{"formula": "ε-dititanium nitride", "sg": "P42/mnm, No. 136", "xc": "Meep, on r2SCAN", "ER of the wire-grid polarizer (WGP) at 365 nm [dB]": 24.9, "wire-grid transmittance T at λ = 365 nm [%]": 65}
{"formula": "YIr2P", "sg": "I41/amd", "xc": "Meep, on r2SCAN", "ER of the wire-grid polarizer (WGP) at 365 nm [dB]": 27.8, "wire-grid transmittance T at λ = 365 nm [%]": 65}
{"formula": "hexagonal Mg6NiTe2", "sg": "P-62m, No. 189", "xc": "Meep, on r2SCAN+rVV10", "ER of the wire-grid polarizer (WGP) at 365 nm [dB]": 25.8, "wire-grid transmittance T at λ = 365 nm [%]": 66}
{"formula": "monoclinic Ti8C4N3", "sg": "C2/m, No. 12", "xc": "Meep, on r2SCAN", "ER of the wire-grid polarizer (WGP) at 365 nm [dB]": 29.8, "wire-grid transmittance T at λ = 365 nm [%]": 65}
{"formula": "orthorhombic Ca2Pd4In3", "sg": "Cmce, No. 64", "xc": "Meep, on r2SCAN", "ER of the wire-grid polarizer (WGP) at 365 nm [dB]": 17.3, "wire-grid transmittance T at λ = 365 nm [%]": 61}
{"formula": "FeCo3Ge", "sg": "Cmcm", "xc": "Meep, on r2SCAN+rVV10", "ER of the wire-grid polarizer (WGP) at 365 nm [dB]": 30.0, "wire-grid transmittance T at λ = 365 nm [%]": 66}
{"formula": "hexagonal Sc6NiTe2", "sg": "P-62m, No. 189", "xc": "Meep, on r2SCAN+rVV10", "ER of the wire-grid polarizer (WGP) at 365 nm [dB]": 24.8, "wire-grid transmittance T at λ = 365 nm [%]": 65}
{"formula": "monoclinic CrMnSi2", "sg": "P21, No. 4", "case": "gap: HSE06, wavelength: 365, period: 100, width: 30, height: 150", "xc": "an index that was given by hand", "remark": "with an index that was given by hand", "ER of the wire-grid polarizer (WGP) at 365 nm [dB]": 27.8, "wire-grid transmittance T at λ = 365 nm [%]": 67, "365 nm refractive index (RI) of the film": 2.09, "extinction coefficient κ of the film at a wavelength of 365 nm": 2.90}
{"formula": "ZrSb", "sg": "Cmcm", "xc": "Meep, on r2SCAN", "ER of the wire-grid polarizer (WGP) at 365 nm [dB]": 32.7, "wire-grid transmittance T at λ = 365 nm [%]": 64}
{"formula": "cubic yttrium hexaboride", "sg": "Pm-3m, No. 221", "xc": "Meep, on r2SCAN", "ER of the wire-grid polarizer (WGP) at 365 nm [dB]": 22.2, "wire-grid transmittance T at λ = 365 nm [%]": 68}
{"formula": "CrTiO4(SO4)", "sg": "P1", "xc": "Meep, on r2SCAN+U with the gap of HSE06", "ER of the wire-grid polarizer (WGP) at 365 nm [dB]": 2.5, "wire-grid transmittance T at λ = 365 nm [%]": 91}
{"formula": "tetragonal TaVO4", "sg": "I41md, No. 109", "xc": "Meep, on r2SCAN with the gap of HSE06", "ER of the wire-grid polarizer (WGP) at 365 nm [dB]": 10.6, "wire-grid transmittance T at λ = 365 nm [%]": 70}